Simulation summary

We ran DFT (r2SCAN) on a neutral vacant As site in ordered BaAgAs0.5Sb0.5 [P-6m2] (24 atoms per supercell) (remark: doubtful: the moment doesn't fit the electron count, so bands are partly filled on this k-mesh) and found that its calculated gap between filled and empty levels is 0.000 eV.